DFT results

crystal	symmetry	case	method	remark	result
gas-phase reaction BaMe2 → BaMe + Me	-	-	a collision-limit estimate on r2SCAN-D4//PBE0-D3(BJ)	not checked against measurements	log10 of an upper bound on the high-pressure rate constant in s⁻¹ (200 °C) -4.2; log10 of an upper bound on the high-pressure rate constant in s⁻¹ (300 °C) -0.6; log10 of an upper bound on the high-pressure rate constant in s⁻¹ (400 °C) 1.9
midpoint of the 1/6[11-2](111) slip path in a random fcc Al0.917Mg0.083 alloy	-	local composition same as the bulk alloy (unsegregated)	DFT-r2SCAN	not checked against measurements	generalized stacking fault energy 192 mJ/m²
amorphous InGaZnO4 (cooled at 270 K/ps)	-	Ga atom (neighbours O at 1.81, 1.87 and 1.88 Å; H at 1.62 Å; nearest metal Zn at 2.83 Å; 1.62 Å from the defect) at an O vacancy holding one H (charge 0; as H on metal; the missing O was bonded to 2 In and 1 Ga; nearest metals Ga at 1.7 Å, In at 2.3 Å, In at 3.3 Å, Ga at 3.5 Å and Zn at 3.7 Å)	LAK on r2SCAN geometries	not checked against measurements; a learned potential made the glass; the isotropic part lacks core polarization; this form is never the stable one in HSE06	isotropic ⁶⁹Ga hyperfine coupling 57.0 MHz; principal ⁶⁹Ga hyperfine value (smallest in size) 53.7 MHz; principal ⁶⁹Ga hyperfine value (middle in size) 54.0 MHz; principal ⁶⁹Ga hyperfine value (largest in size) 63.2 MHz
YNiP	P63/mmc, No. 194	structure optimized with r2SCAN	DFT-HSE06	-	ballistic conductance per area (across the (0001) plane) 0.367 ×10¹⁵ S/m²; ballistic conductance per area (across the (10-10) plane) 0.412 ×10¹⁵ S/m²; ballistic conductance per area (across the (11-20) plane) 0.407 ×10¹⁵ S/m²; ballistic conductance per area (across the (10-11) plane) 0.411 ×10¹⁵ S/m²
tetragonal BaTiO3(001) thin film (space group P4mm) with chromium (001) top and bottom electrodes shorted together	-	17 cation planes thick, ending in BaO, bcc Cr strained to fit the film, abrupt single-domain model, polarity named as it started, planes counted from the interface that the polarization points away from	r2SCAN+rVV10	not checked against measurements; the film lost most of its polarization as it relaxed	mean cation Bader charge in cation plane 13 1.56 e; mean cation Bader charge in cation plane 14 2.24 e; mean cation Bader charge in cation plane 15 1.56 e; mean cation Bader charge in cation plane 16 2.19 e; mean cation Bader charge in cation plane 17 1.44 e
PF3 adsorbed on Co(0001)	-	-	rev-vdW-DF2	this method missed its lab check on binding energies	harmonic free energy of adsorption at 10 Pa (200 °C) -0.23 eV; harmonic free energy of adsorption at 10 Pa (300 °C) 0.02 eV; harmonic free energy of adsorption at 10 Pa (400 °C) 0.26 eV
single gas-phase pair of neutral Al and Kr atoms	-	lowest state identified, spin-unrestricted SCF	scalar-relativistic r2SCAN	-	expectation value of S² (3 Å apart) 0.76; expectation value of S² (3.25 Å apart) 0.76
gas-phase oxidative addition Ru(C2H5)Cp(CO) + HI → RuH(C2H5)CpI(CO)	-	-	ωB97X-D3(BJ)	a species has a lower, rearranged form	reaction entropy at 298 K and 1 bar -150.6 J/(mol K); zero-point contribution to the reaction enthalpy 16.6 kJ/mol
gas-phase Mo(CO)(PH3) fragmentation yielding Mo(CO) and PH3	-	-	ωB97M-V//ωB97X-D3(BJ)	not checked against measurements; a ground state's spin is unsure; the neutral has a lower form	bond dissociation energy at 0 K 1.02 eV
hydroxylated monoclinic ZrO2(-111) facet bearing 4.5 bridging OH groups per square nanometer	-	reaction O-H* + MoCl5 → O-MoCl4* + HCl at a full inhibitor layer of trimethoxy(propyl)silane (bound by Si(nPr)(OMe)3 + H* → SiC5H13O2* + CH4O; 2.3 per nm²), 1.33 nm² surface unit cell	HSE06-D3(BJ)//r2SCAN+rVV10	not checked against measurements; a higher saddle may lie on the way; from a constrained structure, not a true saddle	transition-state energy (relative to the separated reactants) 2.29 eV; activation barrier (from the adsorbed state) 2.95 eV; shift of the transition-state energy by the inhibitor (inhibited less uninhibited surface, each at its best site) 4.73 eV
P at the coincidence interface of Cu(111) with Ta-terminated trigonal Ta2N(0001)	-	one solute atom per 0.72 nm², matched at 13:9 surface cells, rotated by 13.9°, Ta2N strained by -1.2% and -1.2%	DFT-r2SCAN	this method missed its lab check; an idealized interface, with no sites tried inside the Ta2N; the conductor would break within itself first	Rice-Wang change in the work of separation per solute atom (negative if embrittling) (solute on the Cu fracture surface) -0.08 eV; change in the work of separation per area (solute on the Cu fracture surface) -0.02 J/m²
solid Sn(C4H9)2(C4H6S2) (C4H9 has SMILES [CH2-]CCC, C4H6S2 has SMILES CC([S-])=C(C)[S-])	-	molecular solid, space group: P-1, formula units per primitive cell: 4	rev-vdW-DF2	-	density 1.575 g/cm³
Mo3Pt2N	P4132, No. 213	structure optimized with r2SCAN	DFT-HSE06	-	mean Fermi velocity 2.93 ×10⁵ m/s
non-crystalline SiO2 carrying 4.1 OH per nm² of surface	-	Sn atom (in C8H25N4Sn; bonded to 4 N, and to O of the surface) of reacted Sn(NMe2)4 (turned into C8H25N4Sn (with H from the slab, on O)), surface coverage 0.69 nm⁻²	PBEsol ΔSCF on r2SCAN+rVV10 geometries	its lab check passed, but had no case like this; one small patch, and a learned potential made the glass; the surface is metastable, as it has a lower form; its calibration, in a metal, may not carry over; other products may be lower	core-level Sn 3d5/2 binding energy (from the vacuum level of the adsorbate-free surface, calibrated to one measured line) 491.85 eV
C4H3O4⁻(aq)	-	singlet, protonated at carboxyl O; ligand, in any protonation state: maleate	ωB97M-V/SMD//B3LYP-D4 with no outer waters	-	HOMO energy -9.449 eV; LUMO energy (may be a diffuse state) 0.704 eV; continuum solvation energy -312.0 kJ/mol; dipole moment (about the center of mass) 12.01 D
(100) face of rhodium with one copper atom incorporated substitutionally in its first atomic layer	-	-	rev-vdW-DF2	this method missed its lab check on pure metals	substitution energy (Cu taken from solid Cu, Rh returned to solid Rh) -0.16 eV; segregation energy (from the like site 3.7 Å deep, negative if this site is favored) -0.57 eV
a shorted capacitor of tetragonal (P4mm) BaTiO3 (001) between Pt(001) electrodes	-	21 cation planes thick, ending in BaO, fcc Pt strained to fit the film, abrupt single-domain model	r2SCAN+rVV10	not checked against measurements	out-of-plane zero-field polarization of the structure in the film's middle 37.8 μC/cm²; electric displacement field in the film's middle 38.4 μC/cm²; out-of-plane strain in the film's middle (relative to the bulk at the same in-plane lattice) 0.4 %; mean out-of-plane polar cation-anion offset in the bulk 0.14 Å
clean NiAl(110) slab	-	C atom (bonded to O, and to Ni of the surface) of intact adsorbed CO, surface coverage 1.08 nm⁻²	r2SCAN+rVV10	-	bond length C-O 1.15 Å; bond length C-Ni (to the surface) 1.75 Å; height above the adsorbate-free surface's top heavy atom 1.8 Å
an adlayer of (CH3)3CN on Mo/N-terminated β-Mo2N(001)	-	1.62 nm² cell	rev-vdW-DF2	the surface itself rearranges; a forced packing, past saturation	work function (4.9 per nm²) 2.87 eV; mean Bader charge per adsorbate (4.9 per nm²) -0.72 e; work function (5.6 per nm²) 2.65 eV; mean Bader charge per adsorbate (5.6 per nm²) -0.74 e
WTe2	Pmn21, No. 31	relaxed using the r2SCAN functional, a the shortest axis and c the longest	r2SCAN+SOC	without dispersion, so weakly bound layers or chains may lie too far apart; its Fermi surface is small, so slight doping could change this greatly	product ρλ of resistivity and mean free path (constant mean free path, along a) 252 ×10⁻¹⁶ Ω m²; product ρλ of resistivity and mean free path (constant mean free path, along b) 202 ×10⁻¹⁶ Ω m²; product ρλ of resistivity and mean free path (constant mean free path, along c) 1320 ×10⁻¹⁶ Ω m²; product ρλ of resistivity and mean free path (constant mean free path, from the conductivity's mean over directions) 311 ×10⁻¹⁶ Ω m²
β-Si3N4(0001) with mixed OH/NH termination (6.0 and 6.0 groups per nm², respectively)	-	HfCl4 adsorbed on a full inhibitor layer of (dimethylamino)trimethylsilane (bound by SiMe3(NMe2) + H* → SiC3H9* + C2H7N; 2.0 per nm²), 1.50 nm² surface unit cell, gas-phase pressure of 10 Pa	transition-state theory on optB88-vdW//r2SCAN+rVV10	not checked against measurements; the slab has a lower form; with estimated vibrations	log10 of the equilibrium fractional coverage by the intact molecule, ignoring reactions (250 °C) -9.2
amorphous phase of In-Ga-Zn-O with 5:1:6 cation stoichiometry	-	In atom (neighbours O at 2.04, 2.05, 2.07 and 2.17 Å; nearest metal Zn at 2.92 Å; 2.27 Å from the defect) at an O vacancy (charge +1; the missing O was bonded to 1 In and 2 Zn; nearest metals Zn at 1.9 Å, Zn at 1.9 Å, In at 2.3 Å, Zn at 2.8 Å and Zn at 3.1 Å)	HSE06 on r2SCAN geometries	not checked against measurements; a learned potential made the glass; it may ionize in a larger cell; this method's Ga and In couplings were 30 to 70% too small in two measured radicals; the isotropic part lacks core polarization; this form is never the stable one in HSE06	isotropic ¹¹⁵In hyperfine coupling 219 MHz; principal ¹¹⁵In hyperfine value (smallest in size) 205 MHz; principal ¹¹⁵In hyperfine value (middle in size) 207 MHz; principal ¹¹⁵In hyperfine value (largest in size) 245 MHz
Ruddlesden-Popper Sr2TiO4 with 2 Hf for Ti in 4 formula units	-	lowest arrangement found, stress-free, space group P21/c, the ideal Ruddlesden-Popper cell's axes a ≤ b	DFT-PBEsol	the same calculation in r2SCAN+rVV10 missed its lab check	soft-mode frequency along a 137 cm-1; soft-mode frequency along b 137 cm-1; soft-mode frequency along c 334 cm-1; soft-mode share of the ionic permittivity along a 0.17; soft-mode share of the ionic permittivity along b 0.17; soft-mode share of the ionic permittivity along c 0.52
hydrogen interstitial (H_i) in amorphous In-Zn oxide with In:Zn = 1:1	-	charge -1, hydroxyl O bonded to In at 2.16 and 2.22 Å, next O at 1.98 Å from H	DFT-r2SCAN	a learned potential made the glass; this method's wavenumbers just missed their lab check	harmonic O-H stretch wavenumber 3491 cm-1; O-H bond length 0.978 Å; Bader charge of H 0.60 e